Na2Ca2C3O9 (space group Amm2, No. 38), hole carriers by r2SCAN+SOC -> largest ratio of power factor to scattering time at 300 K 8.4 ×10¹⁰ W/(m K² s), largest ratio of power factor to scattering time at 600 K 16 ×10¹⁰ W/(m K² s), largest ratio of power factor to scattering time at 900 K 20 ×10¹⁰ W/(m K² s)
MgP4 (space group P21/c) by r2SCAN meta-GGA -> phonon cutoff frequency 494 cm⁻¹, first moment of the normalized phonon density of states 286 cm⁻¹, Debye temperature from the first moment of the phonon density of states 548 K, maximum phonon gap width Δω_max 33 cm⁻¹, ZPE 53.2 meV atom⁻¹, specific heat at constant volume at 298 K 0.705 J/(g K)
AuFrCl3 (space group I4/mmm, No. 139) by r2SCAN+rVV10 -> ΔHf -1.30 eV per atom
GaPt2Hf2Sb (space group I-42d, No. 122), CB electrons by HSE06+SOC -> largest ratio of power factor to scattering time at 300 K 12 ×10¹⁰ W/(m K² s), largest ratio of power factor to scattering time at 600 K 30 ×10¹⁰ W/(m K² s), largest ratio of power factor to scattering time at 900 K 52 ×10¹⁰ W/(m K² s)
AlNi4Zr5 (space group P4/m, No. 83) by r2SCAN meta-GGA -> RMS Fermi speed 0.28 ×10⁶ m/s, logarithmic average phonon frequency ω_log 12 meV, coupling-weighted RMS phonon energy 16 meV, λ⟨ω²⟩ 120 meV², median phonon energy weighted by α²F(ω)/ω 14 meV, high-energy cut-off of the phonon spectrum 37 meV
Ba3MgNb2O9 (barium magnesium niobate) (space group P-3m1, No. 164) by r2SCAN meta-GGA -> frequency of the highest polar LO mode 790 cm⁻¹
Ga2SrSe2S2 (space group Cccm, No. 66), CB electrons by HSE06+SOC -> thermoelectric power (TEP) at 300 K with doping of 1e+18 per cubic centimetre -387 uV/K, thermoelectric power (TEP) at 300 K with doping of 1e+19 per cubic centimetre -199 uV/K, thermoelectric power (TEP) at 300 K with doping of 1e+20 per cubic centimetre -83 uV/K, thermoelectric power (TEP) at 300 K with doping of 1e+21 per cubic centimetre -34 uV/K
γ-triphosphorus pentanitride, hole carriers by HSE06+SOC -> largest ratio of power factor to scattering time at 300 K 23 ×10¹⁰ W/(m K² s), largest ratio of power factor to scattering time at 600 K 50 ×10¹⁰ W/(m K² s), largest ratio of power factor to scattering time at 900 K 76 ×10¹⁰ W/(m K² s)
SrCu2(BO3)2 (space group I-42m) by r2SCAN and HSE06 -> C11 243 GPa, C12 84.2 GPa, C13 38.6 GPa, C33 65.9 GPa, C44 7.2 GPa, C66 94.7 GPa [expt.: C11 258 GPa (tetragonal, low temperature)]
IrLi6KO6 (space group R-3m, No. 166) by r2SCAN meta-GGA -> percentage change in lattice constant a for a volume change of 1% 0.35, axial strain εc (%) at a volume strain of 1% 0.30
GaBe2CuSe4 (space group I-42m, No. 121) by r2SCAN meta-GGA -> temperature derivative of the energy gap at 300 K -0.37 meV/K, zero-point renormalisation (ZPR) of Eg -96 meV, total bandgap shift (zero-point + thermal) at 300 K -167 meV, temperature-induced bandgap shift from 0 K to 300 K -71 meV, average high-frequency dielectric constant ε∞ 7.00
Ba3RhC3N3 (space group P6_3/m, No. 176), CB electrons by r2SCAN+SOC (remark: The undoped crystal's own electrons and holes change the coefficient by 10 μV/K or more up to 10¹⁸ per cm³ at 600 K and up to 10¹⁹ at 900 K, and the second set's often at heavier doping and lower temperature too. Those values hang on the gap, and on giving electrons and holes the same relaxation time. r2SCAN usually makes a gap too narrow. HSE06 gives these bands a gap of 0.97 eV) -> thermoelectric power (TEP) at 900 K with doping of 1e+18 per cubic centimetre -152 uV/K, thermoelectric power (TEP) at 900 K with doping of 1e+19 per cubic centimetre -258 uV/K, thermoelectric power (TEP) at 900 K with doping of 1e+20 per cubic centimetre -214 uV/K, thermoelectric power (TEP) at 900 K with doping of 1e+21 per cubic centimetre -65 uV/K
AlPt5P (space group P4/mmm, No. 123), hole carriers by HSE06+SOC -> largest ratio of power factor to scattering time at 300 K 0.77 ×10¹⁰ W/(m K² s), largest ratio of power factor to scattering time at 600 K 1.9 ×10¹⁰ W/(m K² s), largest ratio of power factor to scattering time at 900 K 2.5 ×10¹⁰ W/(m K² s)
marcasite LiO2 (space group Pnnm) by r2SCAN and HSE06 -> frequency of the strongest IR mode 362 cm⁻¹, band strength A of the most intense IR absorption 256 km/mol, total infrared absorption intensity 655 km/mol, frequency of the highest polar LO mode 577 cm⁻¹
ScYLa2Se6 (space group P2_1/c, No. 14), absolute temperature 300 K by r2SCAN+rVV10 -> ω at 50% κph accumulation (100 nm grains) 55 cm⁻¹, ω at 90% κph accumulation (100 nm grains) 173 cm⁻¹
SrSi2B2O8 (space group Pnma), at 300 K by r2SCAN meta-GGA -> κL ∥ a (within one 100 nm grain) 3.4 W m⁻¹ K⁻¹, lattice thermal conductivity along the b axis within a single 100 nm grain 4.4 W m⁻¹ K⁻¹, κL along c in a single 100 nm grain 3.7 W m⁻¹ K⁻¹